First-principles data

Q: What does r2SCAN with spin-orbit coupling, by independent particles and with the shift to HSE06's gap, where absorption reaches 1 per μm give for SbSiTe3 in R-3, no. 148 (gap: HSE06, wavelength: 589, thickness: 500)?
A: The photon energy at which absorption reaches 1 per μm with spin-orbit coupling is 0.92 eV.